{"formula": "Bi6Nb5Ta", "sg": "Cm", "xc": "r²SCAN", "mean bond length between the Bi site and its 6 nearest neighbours [Å]": 2.881}
{"formula": "NbBiSb2O10", "sg": "Pm", "xc": "PBEsol", "mean bond length between the Bi site and its 6 nearest neighbours [Å]": 2.100}